{"formula": "Tm(10-11) (P6_3/mmc) on an AlInN2(010) (Pmc2_1) [wurtzite (10-10)] substrate", "xc": "r²SCAN+rVV10", "remark": "this method failed a lab check: work of separation", "work of separation [J/m²]": 3.21}
{"formula": "Fm-3m NdS(100) on P-4m2 HgCdTe2(001) [zincblende (100)]", "xc": "r²SCAN+rVV10 with HSE06 band edges", "remark": "this method failed a lab check: a barrier's change between two metals on one substrate; 4f levels left out", "electron barrier [eV]": -0.43, "hole barrier [eV]": 0.86}